formula	symmetry	functional	result
La8NTe3S3	R-3m	r²SCAN+rVV10	total spin magnetic moment with spin-orbit coupling 0.65 μB per formula unit
CaRhAl4	Pmma	r2SCAN	bare conduction-electron plasma energy Ep 4.05 eV; minimum unscreened plasma energy over polarizations 3.39 eV; position of the lowest plasmon resonance 14.91 eV; solar absorptance at zero transmittance 45 %; visible transmittance T_vis at a film thickness of 10 nm 16 %; spectral width of the hyperbolic regime 0.00 eV